Simulation summary

Compound & System & Method & Remark & Reaction threshold energy from thermochemistry at 0 K [eV] \\
\hline
electron-induced ion-pair dissociation of gaseous Co(CO)₂(NO) into CO⁺ and Co(CO)(NO)⁻ & - & ωB97M-V//ωB97X-D3(BJ) & not checked against measurements; spin-contaminated & 13.92 \\
the gas-phase dissociative ionization e⁻ + RuMeCl2 → RuMeCl + Cl⁺ + 2 e⁻ & - & r²SCAN-D4//ωB97X-D3(BJ) & not checked against measurements; a ground state's spin is unsure & 16.91 \\
gas-phase dissociative ionization e⁻ + SiMe2(SiH3) → SiMe(SiH3) + CH3⁺ + 2 e⁻ & - & PBE0-D3(BJ)//ωB97X-D3(BJ) & not checked against measurements & 12.98 \\
Cl⁻ formation from gaseous ZrF₃Cl by electron-induced ion-pair dissociation, leaving ZrF₃⁺ & - & B2GP-PLYP-D3(BJ)//ωB97X-D3(BJ) & not checked against measurements & 9.52 \\
dissociative (e,2e) reaction of gas-phase IrBr(CO)₃ leading to neutral Ir(CO)₃ and the Br⁺ ion & - & r²SCAN-D4//ωB97X-D3(BJ) & not checked against measurements & 15.27 \\
dissociative electron capture by gaseous GaH(OH)₂ to give Ga(OH)₂⁻ and atomic hydrogen & - & r²SCAN-D4//ωB97X-D3(BJ) & not checked against measurements & 1.30 \\
gas-phase dissociative ionization e⁻ + Ir(MeCp)(C4H6) → Ir(MeCp)⁺ + 1,3-C4H6 + 2 e⁻ & ligand: butadiene & B2GP-PLYP-D3(BJ)//ωB97X-D3(BJ) & not checked against measurements & 11.20 \\
the gas-phase dissociative ionization e⁻ + MoSCl2 → MoCl2⁺ + S + 2 e⁻ & - & PBE0-D3(BJ)//ωB97X-D3(BJ) & not checked against measurements & 13.15 \\
gas-phase dissociative electron attachment e⁻ + WF5(NEtMe) → WF4(NEtMe) + F⁻ & - & B2GP-PLYP-D3(BJ)//ωB97X-D3(BJ) & not checked against measurements & 1.17 \\
gas-phase dissociative ionization e⁻ + HfF2(NMe2)2 → HfF2(NMe2) + NMe2⁺ + 2 e⁻ & - & r²SCAN-D4//ωB97X-D3(BJ) & not checked against measurements; a ground state's spin is unsure; the ion is taken intact, though it has a lower isomer & 12.39 \\
gas-phase dissociative ionization e⁻ + n-C6H14 → CH3CH2CH2CH2CH2⁺ (rearranged) + CH3 + 2 e⁻ & parent molecule: hexane & CCSD(T)//ωB97X-D3(BJ) & - & 10.74 \\
the gas-phase dissociative electron attachment e⁻ + SiH3(NH2) → SiH2(NH2) + H⁻ & - & ωB97M-V//ωB97X-D3(BJ) & not checked against measurements & 3.10 \\
gas-phase dissociative electron attachment e⁻ + IrMeCl2 → IrCl2 + CH3⁻ & - & PBE0-D3(BJ)//ωB97X-D3(BJ) & not checked against measurements & 2.45 \\
electron-impact ion-pair formation from gas-phase RuF(OH) yielding RuF⁺ and OH⁻ & - & CCSD(T)//ωB97X-D3(BJ) & not checked against measurements & 10.62 \\
gas-phase dissociative electron attachment e⁻ + MeNH2 → CH2NH2⁻ + H & parent molecule: methylamine & CCSD(T)//ωB97X-D3(BJ) & not checked against measurements & 4.44 \\
gas-phase dissociative ionization e⁻ + Ru(C6H6)(cod) → Ru(cod)⁺ + C6H6 + 2 e⁻ & cod: 1,5-cyclooctadiene & PBE0-D3(BJ)//ωB97X-D3(BJ) & not checked against measurements & 8.44 \\